DFT results

| compound | symmetry | system | method | remark | result |
|---|---|---|---|---|---|
| BaGa₄O₇ | Pmn2₁, #31 | - | GGA-PBEsol | - | energy of formation -2.14 eV/atom |
| Mg₃WO₆ | R3, #146 | - | TASK | - | hole mass (harmonic mean over directions) 1.995 m_e |
| WIr₅ | Amm2, #38 | +1.2% (100) biaxial strain | PET-MAD-S 1.6 (machine-learned potential) | - | volume 14.8 Å³/atom |
| TiRu₂MoN₄ | P3̄m1, #164 | - | r²SCAN | - | volume 10.0 Å³/atom |
| Al8Sb7As | Fmm2 | - | PET-OMAD-S+D3(BJ) (machine-learned potential) | - | shear modulus (Hill average) 28.94 GPa; Young's modulus (Hill average) 74.13 GPa; Poisson's ratio (Hill average) 0.281; Vickers hardness (empirical estimate) 4.369 GPa; longitudinal speed of sound in a polycrystal 4.681 km/s; transverse speed of sound in a polycrystal 2.584 km/s |
| Rb₃NiO₂ | P4₂/mnm, #136 | +1.5% uniaxial strain parallel to [110] | r²SCAN | - | volume 24.2 Å³/atom |
| SnGe₂O₆ | P3̄1m, #162 | - | r²SCAN | - | volume 10.2 Å³/atom |
| Sr₂Ca₂Sb₂S | I4/mmm, #139 | - | MS-PBEl | - | mean electron mass 0.29 m_e |
| AgNi₂IO₆ | R3, #146 | -1% (0001) biaxial strain | GGA-PBEsol | not the ground state | volume 11.3 Å³/atom |
| SrLi₂Pt | Cmcm, #63 | - | GGA-PBEsol | - | bulk modulus 34 GPa |
| C₈H₁₂S₄ | P1̄, #2 | pressure: 1.5 GPa | HSE06+D3 | doubtful | mean electron mass 1.82 m_e |
| MgZrNi2 | Fm-3m | - | r²SCAN | - | calculated band gap 0.00 eV |